hydroxylated hexagonal La2O3(0001) slab with a surface OH concentration of 10.0 nm⁻², reaction O-H* + HfCl4 → O-HfCl3* + HCl, 10 Pa gas pressure, 1.20 nm² cell by transition-state theory on ωB97M-V//r2SCAN+rVV10 (remark: r2SCAN+rVV10 missed its lab check on sticking probabilities; a higher saddle may lie on the way; includes a rearrangement of the surface; other bonds change too; the saddle may be that of another motion; the slab has a lower form; the surface has many forms, and lower ones may exist) -> log10 of the site-normalized net reaction rate in s⁻¹ at 250 °C, with competing channels neglected 0.9, log10 of the site-normalized net reaction rate in s⁻¹ at 350 °C, with competing channels neglected 3.2, log10 of the site-normalized net reaction rate in s⁻¹ at 450 °C, with competing channels neglected 4.0
clean TiN(100), reaction [C3H4F3S]* + MoCl5 → Cl* + [C3H4F3S]MoCl4 at a full inhibitor layer of CF3C2H4SH (bound by CF3C2H4SH → C3H4SF3* + ½ H2; 5.6 per nm²), 10 Pa gas pressure, 1.78 nm² cell by transition-state theory on optB88-vdW//r2SCAN+rVV10 (remark: not checked against measurements; from a constrained structure, not a true saddle; the top may be a constrained point on the way into the layer; with estimated vibrations) -> activation energy of the reaction from the adsorbed state, from the local Arrhenius slope at 400 °C 3.99 eV, log k (base 10, k in s⁻¹) for the surface reaction from the adsorbed state at 400 °C -19.1, log10 of the reactive sticking coefficient at 400 °C -33.5
clean W(110), reaction [C4H7O]* + Mo(cht)(CO)3 → [C4H7O]Mo(cht)(CO)2* + CO (Mo(cht)(CO)3 = tricarbonyl(cycloheptatriene)molybdenum) at a full inhibitor layer of butanal (bound by butanal → C4H7O* + ½ H2; 4.0 per nm²), 1.48 nm² supercell by r2SCAN+rVV10 (remark: not checked against measurements) -> adsorbed-product state energy with respect to the isolated reactants 1.10 eV
amorphous HfO2 surface bearing 6.7 OH groups per nm², ZrCl4 adsorbed on a full inhibitor layer of aniline (bound by aniline + OH* → C6H6N* + H2O; 4.2 per nm²), 1.19 nm² supercell by transition-state theory on HSE06-D3(BJ)//r2SCAN+rVV10 (remark: not checked against measurements; one patch of a glass that a learned potential made; with estimated vibrations) -> Arrhenius activation energy of molecular desorption at 250 °C 0.73 eV, log10[k_des,mol (s⁻¹)] at 150 °C 10.1, log10[k_des,mol (s⁻¹)] at 250 °C 11.8, log10[k_des,mol (s⁻¹)] at 350 °C 12.9
H-terminated Si(100)-(2×1), one H per surface dimer atom, reaction MoO2(acac)2 → MoC10H14O5* + O* (MoO2(acac)2 = bis(acetylacetonato)dioxomolybdenum), 10 Pa gas pressure, 2.36 nm² cell by transition-state theory on r2SCAN+rVV10 (remark: this method missed its lab check on sticking probabilities; other bonds change too) -> common logarithm of the rate coefficient for the reverse process (per second) at 250 °C -0.6
amorphous SiO2 surface bearing 4.1 OH groups per nm², reaction [C2H3O2]* + Ru(acac)3 → acac* + [C2H3O2]Ru(acac)2 (Ru(acac)3 = tris(acetylacetonato)ruthenium) at a full inhibitor layer of acetic acid (bound by AcOH + OH* → C2H3O2* + H2O; 3.4 per nm²), less one molecule per cell,, 10 Pa gas pressure, 1.45 nm² cell by transition-state theory on HSE06-D3(BJ)//r2SCAN+rVV10 (remark: not checked against measurements; crowded by its periodic images; one patch of a glass that a learned potential made; the slab has a lower form; with estimated vibrations) -> log10 of the site-normalized net reaction rate in s⁻¹ at 150 °C, with competing channels neglected -19.5, log10 of the site-normalized net reaction rate in s⁻¹ at 250 °C, with competing channels neglected -16.8, log10 of the site-normalized net reaction rate in s⁻¹ at 350 °C, with competing channels neglected -14.9
clean Ru(0001), reaction Hf(NMe2)4 → C8H23HfN4* + H* (by C-H scission; Hf(NMe2)4 = tetrakis(dimethylamido)hafnium) at a full inhibitor layer of octylphosphonic acid (bound by OctPO3H2 → PC8H18O3* + ½ H2; 5.7 per nm²), less one molecule per cell,, 10 Pa gas pressure, 1.57 nm² cell by transition-state theory on rev-vdW-DF2//r2SCAN+rVV10 (remark: not checked against measurements; from a constrained structure, not a true saddle; the reference layer relaxed to a lower form; with estimated vibrations) -> log k (base 10, k in s⁻¹) for the surface reaction from the adsorbed state at 250 °C -55.2
bare Mo(110), reaction Si(OH)(OtBu)3 → Si(OtBu)3* + OH* (Si(OH)(OtBu)3 = tris(tert-butoxy)(hydroxy)silane) at a full inhibitor layer of butanethiol (bound by BuSH → C4H9S* + ½ H2; 5.9 per nm²), 1.54 nm² cell, gas at 10 Pa by transition-state theory on r2SCAN+rVV10 (remark: not checked against measurements; a structure isn't fully relaxed; a surface atom is drawn up, over an unknown barrier; from a constrained structure, not a true saddle; the final products' energy is unknown; with estimated vibrations) -> log10 of the site-normalized net reaction rate in s⁻¹ at 150 °C, with competing channels neglected -108.9, log10 of the site-normalized net reaction rate in s⁻¹ at 250 °C, with competing channels neglected -88.8, log10 of the site-normalized net reaction rate in s⁻¹ at 350 °C, with competing channels neglected -75.1
β-Si3N4(0001) with 6.0 OH and 6.0 NH per nm², carrying the product of Mo(cht)(CO)3 → Mo(cht)(CO)2* + CO, reaction Mo(cht)(CO)2* + H2 → Mo(cht)(CO)(H2)* + CO, 10 Pa gas pressure, 1.50 nm² cell by transition-state theory on optB88-vdW//r2SCAN+rVV10 (remark: not checked against measurements; a lower path may exist; the precursor's own reaction is doubtful; the slab has a lower form) -> log k (base 10, k in s⁻¹) for the surface reaction from the adsorbed state at 250 °C -5.1
clean Cu(110), MoO2Cl2 adsorbed on a full inhibitor layer of (dimethylamino)trimethylsilane (bound by SiMe3(NMe2) → SiC5H14N* + ½ H2; 1.9 per nm²), less one molecule per cell,, 1.08 nm² supercell by rev-vdW-DF2//r2SCAN+rVV10 (remark: not checked against measurements) -> adsorption energy for molecular (undissociated) adsorption, negative if favourable -1.97 eV
GaN(0001) with a mixed 3:1 OH:H2O termination, one group on every top Ga atom, MoCl5 adsorbed, 10 Pa gas pressure, 1.05 nm² cell by transition-state theory on HSE06-D3(BJ)//r2SCAN+rVV10 (remark: not checked against measurements; a lower, reacted state exists; includes a surface proton's move; the polar slab has an unscreened field; the slab has a lower form) -> log10 of the fractional coverage of physisorbed or chemisorbed intact molecules in equilibrium with the gas at 250 °C, not counting reactions 0.0
CoSi2(111) terminating in a Si-Co-Si sandwich layer, without adsorbates, reaction MoCl5 → MoCl4* + Cl* at a full inhibitor layer of (dimethylamino)trimethylsilane (bound by SiMe3(NMe2) → SiC5H14N* + H*; 2.7 per nm²), 1.10 nm² supercell by r2SCAN+rVV10 (remark: includes a rearrangement of the surface; other bonds change too; the inhibitors move aside, over an unknown barrier) -> Mo–Cl distance between the reacting atoms in the transition state 3.51 Å, Mo–Si distance between the reacting atoms in the transition state 5.61 Å, Cl–Si distance between the reacting atoms in the transition state 2.15 Å
a-Al2O3 (F coverage: 7.2 nm⁻²), bis(ethylcyclopentadienyl)ruthenium adsorbed, 10 Pa gas pressure, 1.11 nm² cell by transition-state theory on HSE06-D3(BJ)//r2SCAN+rVV10 (remark: not checked against measurements; one patch of a glass that a learned potential made; the slab has a lower form) -> log10 of the fractional coverage of physisorbed or chemisorbed intact molecules in equilibrium with the gas at 250 °C, not counting reactions -1.4
bare Pt(111), reaction [C4H10O3P]* + Ru(tmm)(CO)3 → [C4H10O3P]Ru(tmm)(CO)2* + CO (Ru(tmm)(CO)3 = tricarbonyl(trimethylenemethane)ruthenium) at a full inhibitor layer of butylphosphonic acid (bound by BuPO3H2 → PC4H10O3* + ½ H2; 4.8 per nm²), less one molecule per cell,, 1.67 nm² cell, gas at 10 Pa by transition-state theory on rev-vdW-DF2//r2SCAN+rVV10 (remark: not checked against measurements; from a constrained structure, not a true saddle; the reference layer relaxed to a lower form; with estimated vibrations) -> log10 of the site-normalized net reaction rate in s⁻¹ at 150 °C, with competing channels neglected -17.2, log10 of the site-normalized net reaction rate in s⁻¹ at 250 °C, with competing channels neglected -14.3, log10 of the site-normalized net reaction rate in s⁻¹ at 350 °C, with competing channels neglected -12.3
disordered RuO2 layer on Ru(0001), with 3.8 OH per nm² (a model of ruthenium's native oxide), reaction O-H* + HfCp2Cl2 → O-Hf(C5H5)2Cl* + HCl (HfCp2Cl2 = dichlorobis(cyclopentadienyl)hafnium), 1.57 nm² cell by optB88-vdW//r2SCAN+rVV10 (remark: not checked against measurements; its electronic state is in doubt; one patch of a glass that a learned potential made) -> adsorbed-product state energy with respect to the isolated reactants -1.11 eV, E(separated products) − E(separated reactants) -0.55 eV, E_des of the gaseous product 0.56 eV
bare Ta(110), MoCl5 adsorbed on a full inhibitor layer of aniline (bound by aniline → C6H6N* + ½ H2; 2.4 per nm²), 1.23 nm² cell by transition-state theory on r2SCAN+rVV10 (remark: not checked against measurements; the adsorbed precursor is ionized, so this holds only at about one per cell; with estimated vibrations) -> Arrhenius activation energy of molecular desorption at 400 °C 2.34 eV, log10 of the prefactor of molecular desorption in s⁻¹ at 400 °C 16.8, log10[k_des,mol (s⁻¹)] at 250 °C -5.8, log10[k_des,mol (s⁻¹)] at 400 °C -0.7, log10[k_des,mol (s⁻¹)] at 550 °C 2.5
AlN(0001), with NH2 on three in four of the top Al atoms and NH3 on the rest, carrying the product of RuCpEt(CO)2 → Ru(C5H5)Et(CO)* + CO, reaction Ru(C5H5)Et(CO)* + H2 → RuH(C5H5)(CO)* + C2H6, 1.00 nm² supercell by rev-vdW-DF2//r2SCAN+rVV10 (remark: not checked against measurements; the polar slab has an unscreened field; the precursor's own reaction is doubtful) -> E(separated products) − E(separated reactants) -0.89 eV
bare Co(0001), reaction Ru(PhEt)(Et-chd) → Ru(Et-chd)* + PhEt* (Ru(PhEt)(Et-chd) = (1-ethyl-1,4-cyclohexadiene)(ethylbenzene)ruthenium), 1.47 nm² cell by RPBE//r2SCAN+rVV10 (remark: r2SCAN+rVV10 missed its lab check on barriers; from a constrained structure, not a true saddle) -> ΔE‡ relative to the separated reactants 1.03 eV
bare c-TaN(100) (distorted), reaction BuSH → SBu* + H* (by S-H scission, with the H going to the surface's N; BuSH = butanethiol), 1.54 nm² supercell by r2SCAN+rVV10 (remark: a structure isn't fully relaxed; its electronic state is in doubt; the ideal slab's distortion is peculiar to this cell) -> interatomic distance across the newly formed H–N bond in the relaxed product 1.04 Å